Calculated properties

wurtzite Zn0.67Mg0.33O with Ti on 2.08% of the cation sites and compensating vacancies on 2.08% of the cation sites (stress-free, one quasi-random Zn30Mg16TiO48 cell) was studied in r²SCAN+rVV10, where its mean Born effective charge of oxygen at right angles to the c axis equals -1.96 e and its mean Z*_zz of O (z ∥ c) equals -2.03 e.